DFT results

Crystal & Space group & System & Method & Result \\
\hline
TiMo$_{3}$ & Immm & (010) slab & r2SCAN & workfunction 4.56 eV \\
AuIrSe$_{4}$ & P2/m & - & r2SCAN & BTE-calculated LTC along the a axis at room temperature using r2SCAN 7.64 W m⁻¹ K⁻¹; r2SCAN lattice thermal conductivity κ$_{L}$ in the b direction at room temperature from the phonon Boltzmann equation 34.26 W m⁻¹ K⁻¹; c-axis κ$_{lat}$ at room temperature from first-principles Boltzmann transport (r²SCAN) 10.50 W m⁻¹ K⁻¹; phonon mean free path at 50% cumulative lattice thermal conductivity at room temperature (BTE, r2SCAN) 73.4 nm; Tr(κ$_{L}$)/3 of the isotopically pure material at room temperature (BTE, r2SCAN functional) 18.09 W m⁻¹ K⁻¹; four-phonon (4ph) share of scattering among the phonons responsible for heat transport at room temperature from the Peierls–Boltzmann equation in r2SCAN 4.8 % \\
Ho2MgTiO6 & P21/c & (10-1) surface & r2SCAN & surface energy σ 1.60 J/m² \\
BaSbTe$_{3}$ & P2$_{1}$2$_{1}$2$_{1}$ & - & r2SCAN+rVV10 & magnetic moment 0.00 μB per atom \\